First-principles data

Within r2SCAN, As2 Ga1 In1(11-20) [#166] (7.7 Å thick film) is found to have a mean nearest-neighbour distance of 2.605 Å, a height difference between the highest and lowest nuclei in the film of 6.786 Å and a shortest nearest-neighbor distance of 2.473 Å.
Zn substituting for Ni in CoPt9Ni2 [P4/mmm] (1 in 8) was studied in r2SCAN, where its cell length a equals 3.860 Å, its cell length c equals 11.60 Å, its average distance from the dopant site to its 12 nearest neighbors equals 2.743 Å and its ΔV_atom/V_atom equals 0.307 %.